Computed values

monoclinic HfO₂ (P2₁/c, no. 14), yttrium incorporated on the hafnium sublattice complexed with interstitial hydrogen (Y_{Hf}–Hᵢ), charge -1, spin 1/2, about C1 symmetry, nucleus: Hf with 7 O at 2.05 to 2.24 Å, 3.54 Å from the atom with the most spin | DFT-HSE06 (remark: hardly checked against measurements for such a metal; this charge is never the stable one; the orbital term is left out, and may be large; the isotropic part lacks core polarization) | ¹⁷⁷Hf Fermi contact hyperfine interaction: 13.5 MHz | ¹⁷⁷Hf anisotropic hyperfine parameter b (A∥ = a + 2b): -0.39 MHz